Simulation summary

GW (G0W0@r²SCAN) gives CdSiN$_{2}$ (space group I$\bar{4}$2d, #122) a calculated energy gap of 3.27 eV. r²SCAN predicts that Cu2In3Ga9 (space group Immm) has a calculated energy gap of 0.00 eV. r²SCAN+rVV10 gives Tl3CeI7 (space group Cm) a calculated energy gap of 0.41 eV. HSE06 gives C$_{22}$H$_{36}$CuN$_{6}$O$_{12}$ (space group P$\bar{1}$, #2) a calculated energy gap of 3.79 eV. HSE06 predicts that ordered SrPd$_{2}$As$_{1.5}$P$_{0.5}$ (space group P$\bar{4}$m2, #115) has a calculated energy gap of 0.00 eV. HSE06 predicts that CuMg$_{2}$V$_{2}$O$_{8}$ (space group P2$_{1}$/c, #14) has a calculated energy gap of 3.59 eV. HSE06 predicts that CsHgNbCl$_{6}$ (space group P312, #149) has a calculated energy gap of 1.60 eV. HSE06 predicts that Cs$_{4}$PbU$_{3}$S$_{12}$ (space group Im$\bar{3}$m, #229) has a calculated energy gap of 1.28 eV. r²SCAN gives La$_{2}$MgGa$_{7}$ (space group P$\bar{4}$m2, #115) a calculated energy gap of 0.00 eV. GW (G0W0@r²SCAN) gives Ca$_{2}$BiFeO$_{6}$ (space group C2/m, #12) a calculated energy gap of 1.73 eV. HSE06 gives Ba6BiSe2I3 (space group C2/m) a calculated energy gap of 0.00 eV. HSE06 gives Ba$_{5}$Mn$_{3}$O$_{12}$Cl (space group P6$_{3}$/m, #176) a calculated energy gap of 3.60 eV. HSE06 gives BiCuIO$_{6}$ (space group C2/c, #15) a calculated energy gap of 2.95 eV. HSE06 gives NaNO (space group P2$_{1}$/c, #14) a calculated energy gap of 4.90 eV. r²SCAN predicts that ordered Sc$_{3}$SbTe$_{0.5}$Se$_{1.5}$ (space group C2/m, #12) has a calculated energy gap of 0.00 eV. HSE06 predicts that C7H11NO7 (space group P21) has a calculated energy gap of 4.82 eV. HSE06 gives PdSO$_{4}$ (space group C2/c, #15) a calculated energy gap of 3.16 eV. HSE06 predicts that Na4U3MoN8 (space group R-3m) has a calculated energy gap of 1.49 eV. HSE06 predicts that BaSr$_{2}$SnSe$_{4}$ (space group Imma, #74) has a calculated energy gap of 2.46 eV. HSE06 gives ordered CsYSe$_{0.5}$S$_{1.5}$ (space group P3m1, #156) a calculated energy gap of 2.74 eV. HSE06 predicts that Rb$_{2}$MgO$_{2}$ (space group Ibam, #72) has a calculated energy gap of 3.98 eV. HSE06 gives ordered TlI$_{0.6}$Br$_{0.4}$ (space group C2/m, #12) a calculated energy gap of 2.59 eV. HSE06 gives Na$_{3}$Ac$_{2}$NpTe$_{6}$ (space group C2/m, #12) a calculated energy gap of 2.02 eV. HSE06 gives C$_{18}$H$_{4}$N$_{2}$O$_{4}$ (space group P2$_{1}$/c, #14) a calculated energy gap of 2.40 eV. r²SCAN predicts that Ba2Pd6GaGe (space group C2/m) has a calculated energy gap of 0.00 eV. r²SCAN+rVV10 gives KTaBr$_{6}$ (space group F$\bar{4}$3m, #216) a calculated energy gap of 2.02 eV. HSE06 gives LiSb3O4I2 (space group Amm2) a calculated energy gap of 2.14 eV. HSE06 gives RbOH·H$_{2}$O (space group Cmc2$_{1}$, #36) a calculated energy gap of 6.14 eV. HSE06 gives CsNa$_{4}$Ag$_{3}$F$_{12}$ (space group Im$\bar{3}$, #204) a calculated energy gap of 0.00 eV. r²SCAN predicts that Ir$_{2}$FeAl (space group P4/mmm, #123) has a calculated energy gap of 0.00 eV. r²SCAN predicts that NiRhZn$_{4}$ (space group C2/m, #12) has a calculated energy gap of 0.00 eV. r²SCAN+U+rVV10 predicts that TlMgTiCl$_{6}$ (space group Cc, #9) has a calculated energy gap of 1.71 eV.